{"formula": "Pt6Fe5Mo", "sg": "Immm", "xc": "DFT (r2SCAN)", "volume [Å³ per atom]": 14.1}
{"formula": "MnLaRbS3", "sg": "Cmcm", "xc": "r2SCAN+rVV10", "volume [Å³ per atom]": 28.1}
{"formula": "C10H10N8O6S", "sg": "C2/c", "xc": "r2SCAN+rVV10", "volume [Å³ per atom]": 9.2}
{"formula": "NaBiCu2O4", "sg": "P4/nmm", "xc": "r2SCAN+U", "volume [Å³ per atom]": 13.9}